At the r²SCAN level, IrMnGe (P-62m) shows a Mn 3d partial density of states at the Fermi level per eV per Mn atom of 0.22, an Ir 5d partial density of states at the Fermi level per eV per Ir atom of 0.44, a Ge 4s partial density of states at the Fermi level per eV per Ge atom of 0.064 and a Ge 4p partial density of states at the Fermi level per eV per Ge atom of 0.25. According to r²SCAN, Zn5Ir (Cmmm) has an Ir 5d partial density of states at the Fermi level per eV per Ir atom of 0.48 and a Zn 3d partial density of states at the Fermi level per eV per Zn atom of 0.008. According to r²SCAN+rVV10, Rb2Hg2PuTe4 (C2/m) has a Hg 5d partial density of states at the Fermi level per eV per Hg atom of 0.005, a Pu 6d partial density of states at the Fermi level per eV per Pu atom of 0.037, a Pu 5f partial density of states at the Fermi level per eV per Pu atom of 2.29, a Te 5s partial density of states at the Fermi level per eV per Te atom of 0.007 and a Te 5p partial density of states at the Fermi level per eV per Te atom of 0.14. At the r²SCAN level, InBa8Ge2 (C2/m) shows a Ba 5d partial density of states at the Fermi level per eV per Ba atom of 0.32, an In 5s partial density of states at the Fermi level per eV per In atom of 0.014, an In 5p partial density of states at the Fermi level per eV per In atom of 0.30, a Ge 4s partial density of states at the Fermi level per eV per Ge atom of 0.015 and a Ge 4p partial density of states at the Fermi level per eV per Ge atom of 0.073. According to r²SCAN, AlRhU (P-62m) has a U 6d partial density of states at the Fermi level per eV per U atom of 0.42, a U 5f partial density of states at the Fermi level per eV per U atom of 1.32, a Rh 4d partial density of states at the Fermi level per eV per Rh atom of 0.20 and an Al 3p partial density of states at the Fermi level per eV per Al atom of 0.25. According to r²SCAN, Ir6SrSiSb3 (P-6m2) has a Sr 4d partial density of states at the Fermi level per eV per Sr atom of 0.14, an Ir 5d partial density of states at the Fermi level per eV per Ir atom of 0.42, a Si 3p partial density of states at the Fermi level per eV per Si atom of 0.15, a Sb 5s partial density of states at the Fermi level per eV per Sb atom of 0.027 and a Sb 5p partial density of states at the Fermi level per eV per Sb atom of 0.18. According to r²SCAN, AgPt3Ni2 (P-3m1) has a Ni 3d partial density of states at the Fermi level per eV per Ni atom of 0.68, a Pt 5d partial density of states at the Fermi level per eV per Pt atom of 0.57 and an Ag 4d partial density of states at the Fermi level per eV per Ag atom of 0.060. According to r²SCAN, Ag5S2F (Cm) has an Ag 4d partial density of states at the Fermi level per eV per Ag atom of 0.036, a S 3p partial density of states at the Fermi level per eV per S atom of 0.18 and a F 2p partial density of states at the Fermi level per eV per F atom of 0.006. At the r²SCAN+rVV10 level, La8GeSb3Te4 (R-3m) shows a Te 5s partial density of states at the Fermi level per eV per Te atom of 0.003 and a Te 5p partial density of states at the Fermi level per eV per Te atom of 0.066. According to r²SCAN, Fe2Mg3Sc2 (Cmmm) has a Sc 3d partial density of states at the Fermi level per eV per Sc atom of 0.49 and a Fe 3d partial density of states at the Fermi level per eV per Fe atom of 0.35. At the r²SCAN level, Al2AuHf2 (C2/m) shows a Hf 5d partial density of states at the Fermi level per eV per Hf atom of 0.62, an Au 5d partial density of states at the Fermi level per eV per Au atom of 0.080 and an Al 3p partial density of states at the Fermi level per eV per Al atom of 0.16. According to r²SCAN, Ga2Ba3Si2 (Immm) has a Ba 5d partial density of states at the Fermi level per eV per Ba atom of 0.50, a Ga 4s partial density of states at the Fermi level per eV per Ga atom of 0.030, a Ga 4p partial density of states at the Fermi level per eV per Ga atom of 0.22 and a Si 3p partial density of states at the Fermi level per eV per Si atom of 0.15.